{"formula": "ThSi2-type YSi2", "sg": "I41/amd", "xc": "N12", "K_0 [GPa]": 116}
{"formula": "LuOH", "sg": "F-43m, No. 216", "xc": "MACE-MPA-0 (machine-learned potential)", "atomic volume [Å³/atom]": 11.3}